First-principles data

| Formula | System | Theory | Remark | Result |
|---|---|---|---|---|
| polar Pca2₁ phase of Hf<sub>0.5</sub>Zr<sub>0.5</sub>O<sub>2</sub> with 6.25 cat.% Y and compensating vacancies on 1.56% of O sites | in-plane lattice fixed to the polar phase's (111) plane at +1% biaxial strain, most stable orientation of this phase, one Hf<sub>15</sub>Zr<sub>15</sub>Y<sub>2</sub>O<sub>63</sub> special quasirandom structure | r²SCAN+rVV10 | - | effective coordination number (ECN) of Y 6.4; average bond length l<sub>av</sub> of Y 2.266 Å; effective coordination number (ECN) of Hf 6.7; average bond length l<sub>av</sub> of Hf 2.137 Å; effective coordination number (ECN) of Zr 6.6; average bond length l<sub>av</sub> of Zr 2.147 Å |
| monoclinic P21/c phase of HfO<sub>2</sub> with 12.5% of its cations replaced by Y, one adjacent cation plane after another along the c axis of the polar phase, and 3.12% of its O atoms removed for charge neutrality | relaxed lattice, Hf<sub>28</sub>Y<sub>4</sub>O<sub>62</sub> simulation cell | r²SCAN+rVV10 | - | effective coordination number (ECN) of Y 6.4; average bond length l<sub>av</sub> of Y 2.261 Å; effective coordination number (ECN) of Hf 6.5; average bond length l<sub>av</sub> of Hf 2.123 Å; effective coordination number (ECN) of O 3.4; average bond length l<sub>av</sub> of O 2.136 Å |
| monoclinic (P21/c) Hf<sub>0.5</sub>Zr<sub>0.5</sub>O<sub>2</sub> with Y on 12.5% and Ce on 6.25% of cation sites and compensating vacancies on 3.12% of O sites | fully relaxed, single Hf<sub>13</sub>Zr<sub>13</sub>Y<sub>4</sub>Ce<sub>2</sub>O<sub>62</sub> SQS | r²SCAN+rVV10 | the monoclinic phase is strongly distorted | effective coordination number (ECN) of Y 6.8; average bond length l<sub>av</sub> of Y 2.287 Å; effective coordination number (ECN) of Hf 6.3; average bond length l<sub>av</sub> of Hf 2.114 Å; effective coordination number (ECN) of Zr 6.5; average bond length l<sub>av</sub> of Zr 2.138 Å |
| P42/nmc-phase HfO<sub>2</sub> whose cation sites are 3.12% Y and whose anion sites are 1.56% F | fully relaxed, single Hf<sub>31</sub>YO<sub>63</sub>F SQS | r²SCAN+rVV10 | - | effective coordination number (ECN) of Y 7.5; average bond length l<sub>av</sub> of Y 2.275 Å; effective coordination number (ECN) of Hf 6.5; average bond length l<sub>av</sub> of Hf 2.136 Å; effective coordination number (ECN) of O 3.3; average bond length l<sub>av</sub> of O 2.139 Å |
| polar orthorhombic (Pca21) ZrO2 with Y on 6.25% of the cation sites and compensating vacancies on 1.56% of the O sites, with the dopants filling adjacent cation planes in turn, normal to the polar phase's c axis | stress-free, Zr30Y2O63 cell | r²SCAN+rVV10 | - | effective coordination number (ECN) of Y 6.6; average bond length l<sub>av</sub> of Y 2.273 Å; effective coordination number (ECN) of Zr 6.6; average bond length l<sub>av</sub> of Zr 2.144 Å; effective coordination number (ECN) of O 3.4; average bond length l<sub>av</sub> of O 2.149 Å |
| monoclinic (P21/c) Hf0.5Zr0.5O2 with Y on 6.25% of the cation sites, compensating vacancies on 1.56% of the O sites and uncompensated vacancies on 3.12% of the O sites | stress-free, one quasi-random Hf15Zr15Y2O61 cell | r²SCAN+rVV10 | an electronic state is unsure | effective coordination number (ECN) of Y 6.7; average bond length l<sub>av</sub> of Y 2.266 Å; effective coordination number (ECN) of Hf 6.3; average bond length l<sub>av</sub> of Hf 2.118 Å; effective coordination number (ECN) of Zr 6.4; average bond length l<sub>av</sub> of Zr 2.137 Å |
| polar orthorhombic (Pca21) ZrO2 with Y on 6.25% of the cation sites, compensating vacancies on 1.56% of the O sites and uncompensated vacancies on 1.56% of the O sites | stress-free, one quasi-random Zr30Y2O62 cell | r²SCAN+rVV10 | - | effective coordination number (ECN) of Y 6.4; average bond length l<sub>av</sub> of Y 2.258 Å; effective coordination number (ECN) of Zr 6.5; average bond length l<sub>av</sub> of Zr 2.143 Å; effective coordination number (ECN) of O 3.4; average bond length l<sub>av</sub> of O 2.147 Å |
| antipolar orthorhombic (Pbca) ZrO2 with Y on 3.12% of the cation sites and F on 1.56% of the anion sites | stress-free, one quasi-random Zr31YO63F cell | r²SCAN+rVV10 | - | effective coordination number (ECN) of Y 7.0; average bond length l<sub>av</sub> of Y 2.251 Å; effective coordination number (ECN) of Zr 6.8; average bond length l<sub>av</sub> of Zr 2.150 Å; effective coordination number (ECN) of O 3.4; average bond length l<sub>av</sub> of O 2.149 Å |